DFT results

Calculations on CCN* dissociation to C2* + N* at the (111) surface of rhodium with harmonic transition-state theory on optB88-vdW//rev-vdW-DF2 (remark: the same calculation in rev-vdW-DF2 missed its lab check on barriers) yield a log10 of the forward rate constant in s⁻¹ at 200 °C of -11.2, a log10 of the forward rate constant in s⁻¹ at 300 °C of -7.2, a log10 of the forward rate constant in s⁻¹ at 400 °C of -4.3 and a log10(k_rev/s⁻¹) at 300 °C, per site at unit coverages of -3.2.